Ru2Si contact on In2AsP (001) / r²SCAN with HSE06 band edges (remark: this method failed a lab check: a barrier's change between two contacts on one III–V crystal; this method failed a lab check: a barrier's change between two nitrides or other such compounds on Si or Ge) / n-type Schottky barrier height 0.03 eV / p-type Schottky barrier height 0.72 eV
LaGe on InAlAs2(110) / r²SCAN with HSE06 band edges (remark: this method failed its lab check) / n-type Schottky barrier height 0.33 eV / p-type Schottky barrier height 1.03 eV